DFT results

SbScSe3, nanosheet, isotropic in-plane strain of -0.8%; LAK; hole mass (harmonic mean over directions): 0.454 m_e; energy relative to the unstrained cell: 1.300 meV/atom; mean in-plane stress, positive in tension: -0.828 N/m
ILi6O5P [F-43m], biaxially strained by +2% in the (001) plane; DFT-HSE06 (remark: doubtful); hole mass (harmonic mean over directions): 2.736 m_e
Al4AsInSb4 [Imm2]; mBJ; hole mass (harmonic mean over directions): 0.225 m_e
BiBr6CdRb [P312]; DFT (LDA) (remark: doubtful: it relaxed to a cell whose proportions differ from the given one's by over 8%); hole mass (harmonic mean over directions): 2.410 m_e
Li2Lu2Pd2SiSn [R3m], with the lattice vectors of Li2Lu2Pd2SiGe; DFT-r2SCAN; hole mass (harmonic mean over directions): 0.228 m_e; shear modulus (Hill average): 60.48 GPa; Young's modulus (Hill average): 156.7 GPa; elastic constant C11: 225.1 GPa; elastic constant C12: 87.82 GPa
C4H8N3O4As [P1], under 2 GPa; N12; hole mass (harmonic mean over directions): 4.635 m_e
Hf3O18Y4Zr3 [Cm]; DFT-r2SCAN; hole mass (harmonic mean over directions): 1.346 m_e
Ga2S2Se3 [Cm]; PBEsol+D3 (remark: doubtful); hole mass (harmonic mean over directions): 1.041 m_e
rhombohedral bismuth ferrite [R3c], +5.4% [1-100]/[11-20] shear strain; r²SCAN+rVV10 (remark: doubtful); hole mass (harmonic mean over directions): 5.248 m_e
beryllium diphosphide [P2_1/c], under 5 GPa; DFT-r2SCAN; hole mass (harmonic mean over directions): 0.406 m_e
NaAuSe [Cmcm]; BEEF-vdW; hole mass (harmonic mean over directions): 0.797 m_e; shear modulus (Hill average): 7.16 GPa; Young's modulus (Hill average): 19.04 GPa; Poisson's ratio (Hill average): 0.330; longitudinal speed of sound in a polycrystal: 2.134 km/s
zinc telluride, +3.38% [110]/[001] shear strain; DFT-r2SCAN; hole mass (harmonic mean over directions): 0.243 m_e; energy relative to the unstrained cell: 3.528 meV/atom; shear stress: 1.138 GPa [experiment: unstrained ZnTe (F-43m): hole mass = 0.6 m_e (300 K)]
MgTl2CdF6 [P4/mmm]; DFT-PBEsol (remark: doubtful); hole mass (harmonic mean over directions): 0.860 m_e
Hf2NbVO8F2 [Cm]; DFT-PBEsol (remark: doubtful); hole mass (harmonic mean over directions): 3.957 m_e
O6ScTaZr [P4_2nm], +1.5% [001]/[110] shear strain; mBEEF; hole mass (harmonic mean over directions): 2.149 m_e
AlGaS4Zn [I-4], under 2 GPa; DFT (LDA); hole mass (harmonic mean over directions): 0.452 m_e
carbon dioxide [Pbcn]; r²SCAN+D3(BJ) (remark: doubtful); hole mass (harmonic mean over directions): 3.276 m_e
pyrite-type platinum pernitride, biaxially strained by +0.8% in the (001) plane; DFT-r2SCAN (remark: doubtful); hole mass (harmonic mean over directions): 0.247 m_e
KIBr [Cm]; DFT-HSE06 (remark: doubtful); hole mass (harmonic mean over directions): 0.271 m_e
MgSnSeTe [P63mc], on the lattice of CdSnSeTe; HLE17; hole mass (harmonic mean over directions): 0.620 m_e
InN4Sc2Y [P2/m]; WC; hole mass (harmonic mean over directions): 0.402 m_e
CCuNO [P2_1/m], +1.5% biaxial strain in (001), no Poisson relaxation; DFT (LDA); hole mass (harmonic mean over directions): 1.835 m_e
P2S2Se [R-3m]; HLE17; hole mass (harmonic mean over directions): 0.525 m_e
Ge2LiP3 [Cc]; TASK; hole mass (harmonic mean over directions): 0.323 m_e